DFT results

We ran r2SCAN+D3(BJ) on InGaAlAs3 (P3m1) (+3% uniaxial deformation along [0001]) and found that its volume is 24.8 Å³ per atom. When CoRh2Pd (I-4m2) is calculated with r²SCAN, the density of states within about 0.2 eV of the Fermi level is 1.034 states/eV per atom, the mean Fermi velocity is 2.796 10⁵ m/s, the spin polarisation near the Fermi level is -17.93 % and the largest spin moment on one atom is 2.332 μB. We ran r2SCAN+SOC on HgMg3S2Te2 (P3m1) and found that its mean electron mass is 0.17 electron masses. When PtAgCu2 (Cmmm) is calculated with HSE06, the calculated band gap is 0.00 eV.